Computed values

[GGA-PBEsol] orthorhombic TaTiSi₂ (tantalum titanium silicide) [#26], (010) face, thickness t = 5.0 Å: work function = 4.49 eV
[GGA-PBE] rhombohedral intermetallic WRu (112̄0) [#166], thickness t = 6.9 Å: work function = 4.24 eV
[vdW-DF-cx] delta-TaNi₃ (100), thickness t = 8.4 Å: work function = 4.56 eV
[revPBE] ZrN [P63/mmc], (10-10) surface, 11.1 Å film: work function = 3.31 eV; vs measured: ZrN (Fm-3m): work function = 3.9 eV
[r²SCAN] hexagonal intermetallic WCu₅ (101̄0) [#182], thickness t = 7.8 Å: work function = 4.18 eV
[GGA-PBE] Lu2PBi [R-3m], (11-20) surface, 6.0 Å film: work function = 3.96 eV
[DFT-LDA] trigonal HfSeTe [#156], 2D form, 3 monolayers (remark: doubtful): work function = 5.10 eV
[GGA-PBEsol] hexagonal intermetallic MoAl₅ (101̄0) [#182], thickness t = 4.2 Å: work function = 4.46 eV